DFT results

ωB97M-V//ωB97X-D3(BJ) gives the vapor-phase elimination of atomic H from InHI to give InI (remark: not checked against measurements) a bond dissociation energy at 0 K of 0.91 eV. r2SCAN-D4//ωB97X-D3(BJ) gives the gas-phase dissociative ionization e⁻ + MgCl(SMe) → MgCl + SMe⁺ + 2 e⁻ (remark: not checked against measurements) a thermodynamic energy threshold E_thr at 0 K of 12.09 eV. PBEsol gives the (V_Si–B_Si) defect complex in diamond cubic Si (space group #227) (lowest-energy structure on the migration pathway) (remark: a rival form or path lies close; the same calculation in r2SCAN missed its lab check) an algebraically smallest eigenvalue of P_ij, the elastic dipole tensor, in the -1 charge state with E_F at the valence-band edge (positive if the crystal expands) of -17.7 eV, an elastic dipole P_mid (intermediate eigenvalue, positive for outward expansion of the crystal), charge -1, E_F = VBM of -17.7 eV and a P_1 in the -1 charge state for E_F = E_v (elastic dipole principal values ordered P_1 ≥ P_2 ≥ P_3, positive for dilatation of the crystal) of -10.8 eV. ωB97M-V//r2SCAN+rVV10 predicts that the reaction Zn* + 2 F* + Zn(C2H5)2(g) → Zn vacancy + 2 ZnF(C2H5)(g) at a top Zn atom (originally bonded to 5 F) on (110) surface of ZnF2 (1.65 nm² supercell) (remark: r2SCAN+rVV10 missed its lab check on which materials etch) has a ΔE_overall per atom removed of 3.29 eV.